r2SCAN+rVV10 predicts that Ba at the Mo position in rhombohedral MoS₂ (remark: this charge state isn't settled) has a Bader charge of the Ba atom (defect charge 0) of 1.25 e, a Bader charge of the Ba atom (defect charge -1) of 1.22 e, a Bader charge of the Ba atom (defect charge -2) of 1.19 e and a Bader charge of the Ba atom (defect charge -3) of 1.13 e.